Calculations on the D8m V5Si3(100)/orthorhombic AuSn4(010) interface with r2SCAN+rVV10 yield a W_sep of 2.80 J/m2, a shortest film–substrate distance of 2.48 Å and a contact potential across the interface of -0.56 eV.